First-principles data

the titanium tin carbide Ti₅Sn₂C₃ (No. 166) was studied in r2SCAN, where its wavelength (dip in reflectance) equals 400 nm and its reflectance (dip in reflectance) equals 44 %.
C₂₈H₃₄CuN₄O₆ (No. 2) was studied in r²SCAN+rVV10, where its nearest neighbours (H–O) equals 0.99 Å, its nearest neighbours (N–H) equals 1.03 Å, its nearest neighbours (H–C) equals 1.08 Å, its nearest neighbours (C–O) equals 1.26 Å, its nearest neighbours (N–C) equals 1.34 Å and its nearest neighbours (C–C) equals 1.38 Å.
Within r2SCAN, the calcium tin germanide Ca₄Sn₅Ge₂ (No. 10) is found to have an interband ε2 (3 eV) of 11 and an interband ε2 (5 eV) of 5.5.
Within r²SCAN+SOC, the silver rhodium sulfide AgRhS₂ (No. 160) is found to have a valence spin splitting of 9 meV and a conduction spin splitting of 13 meV.
Within r²SCAN+rVV10, InP₂S₆ (No. 146) (remark: metallic, and in good metals electrons carry most of the heat) is found to have a bulk over shear modulus of 1.88, a longitudinal sound speed of 3.65 km/s, a transverse sound speed of 2.03 km/s, a mean sound speed of 2.26 km/s, a Debye temperature of 238 K and a minimum lattice thermal conductivity of 0.54 W/(m K).
Y₆Sb₃AsS₂ (No. 12) was studied in r²SCAN+rVV10, where its unscreened plasma energy of free electrons equals 3.91 eV, its least unscreened plasma energy over polarisations equals 3.81 eV, its lowest plasmon equals 1.07 eV, its width of clear window above plasmon equals 0.00 eV, its sunlight absorbed by an opaque piece equals 62 % and its daylight through a 10 nm film equals 47 %.
Within r²SCAN+rVV10, the sodium erbium yttrium selenide Na₄Er₃YSe₈ (No. 166) is found to have a volume of 25 Å³ per atom.
Within r²SCAN+rVV10, C₉H₁₃NOS₂ (No. 11) is found to have a distance to the next valence band of 0.00 eV.
Within r2SCAN, ZnZr(SO4)3 (R3c) is found to have an electron density of states mass of 8.6 m_e, an effective density of conduction states at 300 K of 6.3e+20 per cm³, a distance to the next conduction band of 0.00 eV, a hole mass of 7.1 m_e, a hole density of states mass of 11 m_e and an effective density of valence states at 300 K of 9.4e+20 per cm³.
Within r²SCAN+rVV10, the rubidium yttrium plutonium telluride Rb₃Y₂PuTe₆ (No. 12) is found to have a net moment of 0.0 μB per atom.
Within r2SCAN, the yttrium gallium silicide Y₂GaSi₃ (No. 44) is found to have an electrons per atom (filled shells, Si 3p) of 2.9 and a band centre from the Fermi level (filled shells, Si 3p) of -4.47 eV.
Within r2SCAN, the Ta-Nb-Co compound Ta₃Nb₄Co₆ (No. 166) is found to have a mean Bader basin volume (Ta) of 15.5 Å³, a mean Bader basin volume (Nb) of 14.9 Å³ and a mean Bader basin volume (Co) of 13.3 Å³.